{"formula": "the gas-phase reaction MoOF4 + Si(NH2)4 → Mo(NHSi(NH2)3)(OH)F4", "case": "second reactant: a molecular model of an amino group; surface modeled: silicon nitride", "xc": "ωB97X-D3(BJ)", "remark": "the new group bends back onto the metal, which a surface may not allow; a species has a lower, rearranged form", "d(H–N) of the broken bond in the product [Å]": 3.22, "H–N Mayer bond order in the product (broken bond)": 0.00, "Mo-N distance in the product (new bond) [Å]": 1.97, "Mayer bond order between the newly bonded Mo and N atoms in the product": 1.11, "H-O distance in the product (new bond) [Å]": 0.97, "Mayer bond order between the newly bonded H and O atoms in the product": 0.93}
{"formula": "reactant complex of the gas-phase protolysis Si(CH3)3(N(CH3)2) + CH3CH2OH → Si(CH3)3(OCH2CH3) + HN(CH3)2", "case": "singlet spin state", "xc": "ωB97X-D3(BJ)", "H–N distance (bond formed in the reaction) [Å]": 1.92, "Mayer bond order (MBO) of the H–N bond created during the reaction": 0.05}
{"formula": "reactant complex of the gas-phase protolysis Mo(N(CH3)2)4 + N2H4 → Mo(N(CH3)2)3(NH2NH) + HN(CH3)2", "case": "singlet spin state", "xc": "ωB97X-D3(BJ)", "H–N distance (bond formed in the reaction) [Å]": 2.06, "Mayer bond order (MBO) of the H–N bond created during the reaction": 0.00}